formula & case & theory & remark & result \\
\hline
methylated amorphous SiO2 (a model of SiOCH), with 2.8 Si-CH3 and 1.4 OH per nm² & reaction O-[C10H23Si]* + Ru(EtCp)2 → O-Ru(EtCp)* + [C10H23Si]EtCp (Ru(EtCp)2 = bis(ethylcyclopentadienyl)ruthenium) at a full inhibitor layer of (dimethylamino)dimethyl(octyl)silane (bound by SiMe2(nOct)(NMe2) + H* → SiC10H23* + C2H7N; 0.7 per nm²), 1.45 nm² cell, gas at 10 Pa & transition-state theory on optB88-vdW//r2SCAN+rVV10 & not checked against measurements; a higher saddle may lie on the way; from a constrained structure, not a true saddle; one patch of a glass that a learned potential made; the slab may have a lower form; with estimated vibrations & common logarithm of the forward reaction rate coefficient (per second, from the adsorbed state) at 250 °C -19.3 \\
gas-phase reaction Ga(Me-amd)3 + H2O → Ga(OH)(Me-amd)2 + HMe-amd & Me-amd: N,N'-dimethylacetamidinato & transition-state theory on r2SCAN-D4//PBE0-D3(BJ) & not checked against measurements; the saddle lies below the separated products; the reactants first form a complex; the barrier from the reactants' complex may be much higher & log10(k′/s⁻¹), with k′ the pseudo-first-order rate constant at 100 Pa co-reactant and 200 °C 5.8; log10(k′/s⁻¹), with k′ the pseudo-first-order rate constant at 100 Pa co-reactant and 300 °C 4.9; log10(k′/s⁻¹), with k′ the pseudo-first-order rate constant at 100 Pa co-reactant and 400 °C 4.2 \\
gas-phase negative ion formation via e⁻ + SiF$_3$Br → SiF$_2$Br⁻ + F & - & ωB97M-V//ωB97X-D3(BJ) & not checked against measurements & thermodynamic energy threshold E$_{thr}$ at 0 K 3.95 eV \\
RhF$_5$_ad → RhF$_4$_ad + F_ad on RhSi(011) (MnP-type, Si-terminated, axes b < a < c) & - & optB88-vdW//rev-vdW-DF2 & the same calculation in rev-vdW-DF2 missed its lab check; the saddle is mainly another motion than the bond's breaking; further bonds break past the saddle & activation barrier relative to the adsorbed reactant 0.06 eV \\
SF$_5$ + F⁻ channel of DEA to gaseous SF$_6$ & - & B2GP-PLYP-D3(BJ)//ωB97X-D3(BJ) & not checked against measurements & thermodynamic energy threshold E$_{thr}$ at 0 K 0.89 eV \\
*NH$_2$NH → *NHNH + *H over Mo(111) & - & rev-vdW-DF2 & not checked against measurements & energy change of the surface reaction, each species adsorbed on its own -0.18 eV \\
reaction La(NH$_2$)$_3$(g) + e⁻ → La(NH$_2$)$_2$⁺(g) + NH$_2$(g) + 2e⁻ & - & r2SCAN-D4//ωB97X-D3(BJ) & not checked against measurements & thermodynamic energy threshold E$_{thr}$ at 0 K 8.64 eV \\
vacuum-separated ZrO$_2$ (110) slab containing 8 cation layers and constructed from the monoclinic structure (space group P21/c) & at +3% biaxial strain, bare & HSE06 on r2SCAN+rVV10 geometries & not checked against measurements; the k-mesh can miss a band edge & E$_{vac}$ − E$_{VBM}$ averaged over both surfaces 6.85 eV; E$_{vac}$ − E$_{CBM}$ averaged over both faces 1.65 eV; computed energy gap (counting any surface states) 5.20 eV \\
CH3NC(CH3)NCH adsorbed on Al/Ni-terminated NiAl(110) & - & RPBE//rev-vdW-DF2 & the same calculation in rev-vdW-DF2 missed its lab check & formation energy relative to CH$_4$(g), NH$_3$(g) and H$_2$(g) 6.34 eV \\
polar orthorhombic (Pca21) Hf$_{0.5}$Zr$_{0.5}$O$_2$ with Ce on 6.25% of the cation sites & (001) film at -1% biaxial strain, one quasi-random Hf15Zr15Ce2O64 cell & HSE06 on r2SCAN+rVV10 geometries & not checked against measurements & computed energy gap (counting any defect levels) 4.06 eV \\
m-HfO$_2$ & S-for-O substitution (S$_{O}$), on the O site with 3 Hf neighbours at a mean 2.08 Å, net spin 0 μB at charge +4 and 1 μB at charge +3, in a metastable form at charge +3 & HSE06 & it has rearranged away from the named sites; the same atoms are lower as another defect; one charge is never the lowest (negative U); the host also self-traps holes; such energies were too low in their lab check & E$_{abs}$ for hole photoemission to the valence band from q = +4 (vertical) 3.92 eV \\
Al$_2$O$_3$(0001) (α phase, clean surface) & surface Al atom (bonded to 3 O, and to N of the adsorbate; 0.4 Å above the adsorbate-free surface's top heavy atom) beside intact adsorbed SiMe3(NHSiMe3), coverage 0.73 per nm² & r2SCAN ΔSCF on r2SCAN+rVV10 geometries & its lab check passed, but had no case like this; its calibration, in a metal, may not carry over & BE(Al 2p3/2) relative to E$_{vac}$ of the surface prior to adsorption (single-line experimental calibration) 78.39 eV \\
OH-terminated amorphous Ta$_2$O$_5$ (4.7 OH nm⁻²) & reaction [C2H5O]* + HfCl4 → Cl* + [C2H5O]HfCl3 at a full inhibitor layer of ethanol (bound by EtOH + OH* → C2H5O* + H2O; 4.7 per nm²), 1.27 nm² cell & HSE06-D3(BJ)//r2SCAN+rVV10 & not checked against measurements; in the adsorbed product the ligand only bridges to the surface; one patch of a glass that a learned potential made; the slab has a lower form & final-state energy with products adsorbed, relative to reactants at infinite separation -1.24 eV \\
amorphous indium zinc oxide with an atomic In:Zn ratio of 1:2 & In atom (bonded to 5 O; 3.07 Å from the defect) at interstitial H (charge -1; as a hydroxyl; nearest metals Zn at 2.4 Å, In at 2.4 Å, In at 2.8 Å, Zn at 3.0 Å and In at 3.0 Å) & LAK on r2SCAN geometries & such values missed their lab check, which had only other elements; a learned potential made the glass; it may ionize in a larger cell; metals trap two of the electrons, and in HSE06 such forms are almost never as stable as charge +1 & quadrupole coupling constant C_Q of ¹¹⁵In -78 MHz \\
the reaction Co(Me-amd)* → Co* + Me-amd* on Si-terminated CoSi2(111) & Me-amd: N,N'-dimethylacetamidinate & r2SCAN+rVV10//rev-vdW-DF2 & the same calculation in rev-vdW-DF2 missed its lab check; no saddle was found on the path & barrier along the proposed path, relative to the adsorbed reactant 0.82 eV \\
the product complex of the gas-phase protolysis Rh(MeCp)(chd) + HCl → Rh(chd)Cl + MeCpH & singlet; MeCpH: 1-methylcyclopentadiene, chd: 1,3-cyclohexadiene & ωB97X-D3(BJ) & - & r(Rh–C) of the scissile bond 2.14 Å; Rh–C Mayer BO (bond cleaved in the reaction) 2.03; r(H–Cl) of the scissile bond 2.49 Å; H–Cl Mayer BO (bond cleaved in the reaction) 0.02; d(Rh–Cl) for the bond formed by the reaction 2.41 Å; Mayer bond order of the Rh–Cl bond formed in the reaction 0.72 \\